DFT results

Compound & Space group & Functional & Result & measured \\
\hline
CaIn2P2 & P63/mmc, #194 & r2SCAN & magnetic moment 0.00 μB per atom & - \\
B2 CaHg & - & PBEsol & E_f -0.62 eV/atom & formation enthalpy = -114 kJ/mol (298 K, Knudsen effusion mass spectrometry) \\
CsTlO & P3m1, #156 & r2SCAN+rVV10 & D_calc 7.50 g/cm³; energy relative to the most stable decomposition products 95 meV atom⁻¹; energy of cohesion 3.03 eV/atom & - \\
Pr2Ti2O5S2 & I4/mmm, #139 & r2SCAN & volume 15.9 Å3/atom & - \\